Computed values

formula  symmetry  case  method  result
half-Heusler CoZrAs  -  -  r2SCAN  stiffness coefficient c11 298 GPa; stiffness coefficient c12 95.8 GPa; stiffness coefficient c44 83.0 GPa
In3Gd  Pm-3m  155Gd Mössbauer spectroscopy  r2SCAN  gadolinium isomer shift δIS (rel. to source in SmPd3 matrix) 0.61 mm/s; Gd quadrupole interaction eQV_zz -0.07 mm/s